Simulation summary

[r2SCAN+rVV10] film of scandium monoselenide (100) (Fm-3m) on gallium phosphide (100) (F-43m) (remark: this method failed a lab check: work of separation): work of separation W_sep = 1.25 J/m^2
[r2SCAN+rVV10] P42/mbc SeO2(100) on Pna21 MgGeN2(010): work of separation W_sep = 0.665 J/m^2, minimum interfacial distance = 1.78 Å, interface dipole = 0.148 eV
[r2SCAN+rVV10] film of barium germanate (001) (P2_12_12_1) on titanium dioxide (100) (P4_2/mnm): work of separation W_sep = 1.07 J/m^2, minimum interfacial distance = 1.97 Å, interface dipole = -3.21 eV
[r2SCAN+rVV10] film of gallium arsenide (110) (F-43m) on boron (11-20) (R-3m): work of separation W_sep = 1.71 J/m^2, minimum interfacial distance = 2.00 Å, interface dipole = 0.256 eV